LaF3(0001), reaction La* + 3 F* + CH3COOH(g) → La vacancy + LaF2(CH3COO)(g) + HF(g) at a top La atom (originally bonded to 9 F), 1.33 nm² cell by RPBE//r²SCAN+rVV10 (remark: r2SCAN+rVV10 missed its lab check on which materials etch) -> overall reaction energy per atom removed 3.00 eV
unsupported (001) nanosheet comprising 6 cationic layers of t-HfO₂ (P42/nmc), Miller indices refer to a 3.6 × 3.6 × 5.2 Å cell, 1 O per 25 Å² cell on each surface replaced by 2 Cl each by r²SCAN+rVV10 (remark: not checked against measurements; the film left that phase as it relaxed, and what it became depends on the search) -> mean bond length of O bound to 3 cations (at the face with the higher vacuum level) 2.07 Å, mean Bader charge of O bound to 3 cations (at the face with the higher vacuum level) -1.30 e, mean bond length of O bound to 4 cations (at the face with the higher vacuum level) 2.23 Å, mean Bader charge of O bound to 4 cations (at the face with the higher vacuum level) -1.37 e
SiMeCl3 adsorbed on bare Ge(100), with buckled dimers (p(2×2)), coverage 0.78 per nm², reacted: split into SiCH3Cl2 (on Ge) and Cl (on Ge), 1 Si-Cl bond opened by RPBE-D3//r²SCAN+rVV10 (remark: the same calculation in r2SCAN+rVV10 missed its lab check; other products may be lower) -> reactive adsorption energy from the gas (negative if exothermic) -1.39 eV
aqueous-phase reaction SiH₂(OH)-Si(SiH₃)₂GeH₃ + F⁻ (Si–Si cleavage, SiGe cluster model), extra explicit waters: 3, etchant: 1 M, mechanism: associative by ωB97M-V/C-PCM//B3LYP-D4 (remark: this method missed its lab check; the change with temperature is unreliable) -> log10 of the Eyring rate per bond in s⁻¹ (80 °C, 1 mol/L of etchant) 6.5
tetragonal Ta₂B (#140), relaxed using the r2SCAN functional by LAK (remark: the lattice has imaginary phonons at 295 K in one or more functionals) -> ballistic conductance per area (across the (001) plane) 0.816 ×10¹⁵ S/m², ballistic conductance per area (across the (100) plane) 0.455 ×10¹⁵ S/m², ballistic conductance per area (across the (110) plane) 0.434 ×10¹⁵ S/m², ballistic conductance per area (across the (101) plane) 0.724 ×10¹⁵ S/m², ballistic conductance per area (across the (111) plane) 0.659 ×10¹⁵ S/m²
amorphous InGaZnO4 of low density (4.75 g/cm³), O atom (bonded to 1 Ga and 2 Zn; 2.73 Å from the defect) at an O vacancy (charge 0; the missing O was bonded to 2 In and 1 Ga; nearest metals Ga at 1.4 Å, In at 1.7 Å, In at 2.3 Å, Ga at 3.3 Å and Zn at 3.8 Å) by r²SCAN (remark: not checked against measurements; a learned potential made the glass; with the core hole its sign may differ) -> initial-state O 1s binding-energy shift (relative to its element's mean in the defect-free film) -0.07 eV, initial-state O 1s binding-energy shift (relative to the same atom without the defect) 0.10 eV
aqueous-phase water attack that breaks the Si-O bond of the Si oxynitride model cluster Si(NHSiH₃)(OSiH₃)(OH)-OSiH₃, microsolvated by 3 additional waters, in pure water, associative channel by r²SCAN-D4/SMD//B3LYP-D4 (remark: this method missed its lab check) -> Gibbs energy of the reactant complex relative to the separated reactants (25 °C) 8.9 kJ/mol, Gibbs energy of the first intermediate relative to the separated reactants (adduct, 25 °C) 44.3 kJ/mol, Gibbs energy of the second intermediate relative to the separated reactants (adduct, 25 °C) 67.5 kJ/mol, Gibbs energy of the third intermediate relative to the separated reactants (adduct, 25 °C) 67.6 kJ/mol, Gibbs energy of the product complex relative to the separated reactants (25 °C) 22.1 kJ/mol
a shorted capacitor of polar (Pca21) Hf0.5Zr0.5O2 (001) between W(110) electrodes, 8 cation planes thick, ordered alloy, bcc W strained to fit the film, abrupt single-domain model, polarization counted from cubic fluorite, with 1/2 O added and 1/2 H added for each outermost cation at its top interface, polarized away from the top interface by RPBE on r²SCAN+rVV10 geometries (remark: the same calculation in HSE06 missed its lab check) -> electron barrier (interface that the polarization points away from) 1.47 eV, electron barrier (interface that the polarization points toward) 1.68 eV, hole barrier (interface that the polarization points away from) 2.69 eV, hole barrier (interface that the polarization points toward) 2.48 eV
amorphous-phase Ga₂O₃, Ga atom (bonded to 4 O; 3.93 Å from the defect) at an O vacancy holding one H (charge -1; as H on metal; the missing O was bonded to 4 Ga; nearest metals Ga at 1.9 Å, Ga at 2.1 Å, Ga at 2.2 Å, Ga at 2.3 Å and Ga at 3.2 Å) by r²SCAN (remark: such values missed their lab check; a learned potential made the glass; metals trap two of the electrons, and in HSE06 such forms are almost never as stable as charge +1) -> quadrupole coupling C_Q of ⁷¹Ga 12.4 MHz, field-gradient asymmetry η 0.52
Si in place of one Mo atom 0.1 Å below the Mo/Si-terminated tetragonal MoSi2(110) surface by rev-vdW-DF2 (remark: this method missed its lab check on pure metals) -> substitution energy (Si taken from solid Si, Mo returned to solid Mo) 1.47 eV, segregation energy (from the like site 4.6 Å deep, negative if this site is favored) -2.94 eV
bare monoclinic WO3(001), ordered monolayer of the thiol C11H24OS (R-SH → RS* + H*, R = 11-hydroxyundecyl, H* on a surface anion), 3.69 molecules per nm², 2 per cell by rev-vdW-DF2 (remark: this kind of calculation missed its lab check; protons moved, so the layer isn't quite the equation's product) -> monolayer thickness (from the uncoated surface's top atom to the molecules', not counting H) 10.4 Å
a-In-Ga-O (cation ratio In:Ga = 3:1), In atom (bonded to 6 O at 2.10 to 2.42 Å), pristine, quenched model 3 by HSE06 on r²SCAN geometries (remark: such values missed their lab check, which had only other elements; a learned potential made the glass) -> quadrupole coupling C_Q of ¹¹⁵In 208 MHz
free pair of neutral lithium and cesium atoms, lowest state found, E(AB) − E(A) − E(B) by scalar-relativistic CCSD(T) (remark: not checked against measurements) -> interaction energy (0.35 Å apart) 965.1 eV, interaction energy (0.4 Å apart) 701.7 eV, interaction energy (0.45 Å apart) 526.9 eV, interaction energy (0.5 Å apart) 404.1 eV, interaction energy (0.6 Å apart) 245.8 eV, interaction energy (0.7 Å apart) 154.4 eV
molybdenite (MoS₂) (#194), complex of a missing S atom and a N atom occupying a S lattice site (V_S–N_S), 2H polytype, at the measured lattice, charge +1, atom: S with 3 Mo at 2.37 to 2.42 Å, 3.3 Å from the defect by HSE06 ΔSCF on r²SCAN geometries (remark: such values missed their lab check, which had only other elements) -> core-level S 2p binding-energy shift (relative to the perfect crystal) 0.51 eV
clean TiN (100) facet, reaction HfCl4 → HfCl3* + Cl* at a full inhibitor layer of butylphosphonic acid (bound by BuPO3H2 → PC4H10O3* + ½ H2; 5.6 per nm²), A = 1.78 nm², P = 10 Pa by transition-state theory on r²SCAN+rVV10 (remark: not checked against measurements; from a constrained structure, not a true saddle; its electronic state is in doubt; the final products' energy is unknown; with estimated vibrations) -> log10 of the net rate per site in s⁻¹, ignoring competing reactions (150 °C) -88.5, log10 of the net rate per site in s⁻¹, ignoring competing reactions (250 °C) -71.8, log10 of the net rate per site in s⁻¹, ignoring competing reactions (350 °C) -60.4
amorphous SiOCN (hydrogen content 11 at.%, cell composition Si₄₀O₄₀N₁₈C₁₀H₁₄), reaction Si-C + H2O → Si-OH + H-C of one molecule with one Si-C bond, at one 1.98 Å bond picked for a low transition state and for a low product, with the attacked Si bonded to 2 O, 1 N and 1 C, and the leaving C to 2 H and 2 Si at angles of 97°, 109° and 140° to the bond, in the product by r²SCAN+rVV10 (remark: the glass is a bond-switching model) -> Bader charge of the attacked Si 3.23 e, Bader charge of the leaving C -0.80 e, Bader charge of the molecule's O -1.47 e, Bader charge of the transferred H 0.04 e
gas-phase reaction La(OiPr)3 + H2O → La(OH)(OiPr)2 + iPrOH by ωB97M(2)//PBE0-D3(BJ) (remark: not checked against measurements; the saddle lies below the separated products; the reactants first form a complex; the barrier from the reactants' complex may be much higher) -> activation enthalpy at 298 K (one step, from separated reactants) -64.2 kJ/mol
electron-induced heterolysis Ta(OH)₄ → Ta(OH)₃⁺ + OH⁻ in the gas phase by ωB97M-V//ωB97X-D3(BJ) (remark: not checked against measurements) -> thermochemical threshold energy at 0 K 9.00 eV
elementary step CH₃N(CH₂)NH₂* + * → CH₃N(CH)NH₂* + H* on Ru(0001) by r²SCAN+rVV10//rev-vdW-DF2 (remark: the same calculation in rev-vdW-DF2 missed its lab check) -> activation barrier from the adsorbed reactant 0.50 eV
CH₃N(C)CHC* dissociation into CH₃NC* and CHC* on Co(0001) by optB88-vdW//rev-vdW-DF2 (remark: not checked against measurements) -> reaction energy (each species adsorbed separately) 0.04 eV
gaseous Hf(NH2)2(NMe2)⁻, anion of: diamido(dimethylamido)hafnium by ωB97M-V//ωB97X-D3(BJ) -> ground-state spin multiplicity 1
wurtzite AlN (#186), complex of a missing Al atom and an Y atom occupying an Al lattice site (V_Al–Y_Al), total magnetization (μB): 3 for q = 0, 2 for q = -1 by HSE06 (remark: the spin is unsure; such energies were too low in their lab check) -> vertical emission energy if radiative (electron capture at charge 0) 3.42 eV, vertical photoionization energy (electron release from charge -1) 4.45 eV, vertical emission energy if radiative (hole capture at charge -1) 1.15 eV, vertical photoionization energy (hole release from charge 0) 2.17 eV
N-doped GaAs (F-43m, 6.25% of As sites substituted, 1.4×10²¹ cm⁻³), neutral dopants arranged periodically, cell fixed to the undoped r2SCAN cell by r²SCAN -> mean linear lattice strain if the cell were freed -1.284 %, linear lattice strain per dopant density -9.35 Å³
Mo(110) (clean surface), reaction phenol → C6H5O* + H* (by C-H scission), A = 1.12 nm², P = 10 Pa by transition-state theory on r²SCAN+rVV10 (remark: this method missed its lab check on sticking probabilities; with estimated vibrations) -> log10 of the prefactor of the reaction from the adsorbed state in s⁻¹ (250 °C) 12.9, log10 of the rate constant of the reaction from the adsorbed state in s⁻¹ (250 °C) 5.1